Calculated properties

At the DFT-r2SCAN level, CuIrSiS4 [Imma] shows a second-order elastic constant C44 of 84.0 GPa, a second-order elastic constant C55 of 82.0 GPa and a second-order elastic constant C66 of 53.4 GPa.

At the DFT-r2SCAN level, Ti6Pd7Al16 [Fm-3m] shows a second-order elastic constant C11 of 213 GPa, a second-order elastic constant C12 of 98.0 GPa and a second-order elastic constant C44 of 91.2 GPa.

According to r2SCAN+rVV10, CrIrTe4 [C2/m] has a second-order elastic constant C46 of -4.4 GPa.

At the r2SCAN+rVV10 level, Ba2AlS4 [P-1] shows a second-order elastic constant C11 of 78.9 GPa, a second-order elastic constant C12 of 29.6 GPa, a second-order elastic constant C13 of 21.6 GPa, a second-order elastic constant C22 of 51.9 GPa, a second-order elastic constant C23 of 33.9 GPa and a second-order elastic constant C33 of 79.4 GPa.

At the r2SCAN+U level, LaCuMgFeO6 [Pc] shows a second-order elastic constant C11 of 269 GPa, a second-order elastic constant C12 of 126 GPa, a second-order elastic constant C13 of 102 GPa, a second-order elastic constant C22 of 276 GPa, a second-order elastic constant C23 of 81.8 GPa and a second-order elastic constant C33 of 121 GPa.

At the DFT-r2SCAN level, SrBiO2Cl [Cmcm] shows a second-order elastic constant C11 of 108 GPa, a second-order elastic constant C12 of 21.5 GPa, a second-order elastic constant C13 of 28.6 GPa, a second-order elastic constant C22 of 53.6 GPa, a second-order elastic constant C23 of 21.8 GPa and a second-order elastic constant C33 of 141 GPa.

At the DFT-r2SCAN level, BaHo2ZnO5 [Pnma] shows a second-order elastic constant C44 of 59.8 GPa, a second-order elastic constant C55 of 94.9 GPa and a second-order elastic constant C66 of 42.8 GPa.

At the DFT-r2SCAN level, Pd2Au3 [Cmcm] shows a second-order elastic constant C44 of 20.0 GPa, a second-order elastic constant C55 of 35.9 GPa and a second-order elastic constant C66 of 50.9 GPa.

According to DFT-r2SCAN, VMnB3 [Cmcm] has a second-order elastic constant C11 of 466 GPa, a second-order elastic constant C12 of 109 GPa, a second-order elastic constant C13 of 130 GPa, a second-order elastic constant C22 of 606 GPa, a second-order elastic constant C23 of 101 GPa and a second-order elastic constant C33 of 638 GPa.

At the DFT-r2SCAN level, monoclinic RbH2PO4 [P21/c] shows a second-order elastic constant C11 of 34.8 GPa, a second-order elastic constant C12 of 15.5 GPa, a second-order elastic constant C13 of 19.0 GPa, a second-order elastic constant C22 of 33.5 GPa, a second-order elastic constant C23 of 23.8 GPa and a second-order elastic constant C33 of 68.3 GPa.

According to DFT-r2SCAN, Ag2CuF6 [P21/c] has a second-order elastic constant C44 of 19.1 GPa, a second-order elastic constant C55 of 12.9 GPa, a second-order elastic constant C66 of 58.4 GPa, a second-order elastic constant C15 of -5.2 GPa, a second-order elastic constant C25 of 1.8 GPa and a second-order elastic constant C35 of -5.4 GPa.

At the DFT-r2SCAN level, Ti4GaC2As [P-6m2] shows a second-order elastic constant C11 of 254 GPa, a second-order elastic constant C12 of 114 GPa, a second-order elastic constant C13 of 103 GPa, a second-order elastic constant C33 of 282 GPa and a second-order elastic constant C44 of 125 GPa.

According to r2SCAN+rVV10, CsSbCl6 [C2/c] has a second-order elastic constant C46 of 0.6 GPa.

According to DFT-r2SCAN, scheelite-type ThGeO4 has a second-order elastic constant C11 of 288 GPa, a second-order elastic constant C12 of 165 GPa, a second-order elastic constant C13 of 135 GPa, a second-order elastic constant C33 of 263 GPa, a second-order elastic constant C44 of 71.0 GPa and a second-order elastic constant C66 of 91.4 GPa.

At the DFT-r2SCAN level, Fe2Al5 [P63/mmc] shows a second-order elastic constant C11 of 230 GPa, a second-order elastic constant C12 of 64.3 GPa, a second-order elastic constant C13 of 63.0 GPa, a second-order elastic constant C33 of 229 GPa and a second-order elastic constant C44 of 99.2 GPa.

At the DFT-r2SCAN level, Sr6PdCu [R-3] shows a second-order elastic constant C11 of 29.2 GPa, a second-order elastic constant C12 of 9.6 GPa, a second-order elastic constant C13 of 9.8 GPa, a second-order elastic constant C33 of 35.9 GPa, a second-order elastic constant C44 of 9.6 GPa and a second-order elastic constant C14 of -1.8 GPa.